compound & space group & case & functional & result \\
\hline
Se$_{8}$S & C2, #5 & - & DFT (r2SCAN) & volume 29.1 Å³ per atom \\
Ag$_{2}$AuSn$_{5}$P$_{6}$ & Cm, #8 & - & DFT (r2SCAN) & density 6.12 g/cm³; energy above competing phases 33 meV/atom; cohesive energy 3.31 eV/atom \\
Ca$_{2}$YFe$_{3}$O$_{9}$ & P2$_{1}$/c, #14 & - & r²SCAN+U & density 4.87 g/cm³; energy above competing phases -2 meV/atom \\
Zn4In2As3I5 & Pmm2 & carriers: both & hybrid DFT (HSE06) & assured complexity factor of the holes in HSE06 4.4; least vertical distance from the holes' band to the next, near its edge, in HSE06 0.64 eV; mean mass of the heavier carrier in HSE06 0.25 mₑ \\